## Ge₄Te₃S (space group Pm3̄m, No. 221)
PET-MAD-S 1.6 (machine-learned potential) results
remark: doubtful: the cell and its end members may not have kept one structure
energy of mixing from GeS and GeTe in the Fm-3m structure: 60.64 meV/atom

## Ge₄TeS₃ (space group Pm3̄m, No. 221)
RPBE results
remark: doubtful: the cell and its end members may not have kept one structure
energy of mixing from GeS and GeTe in the Fm-3m structure: 81.64 meV/atom